[HSE06] Zn₂AsI (I4̄2d) (remark: with a line 93% as strong at 67 cm⁻¹): wavenumber of the strongest Raman band above 50 cm⁻¹ at the HSE06 level = 137 cm-1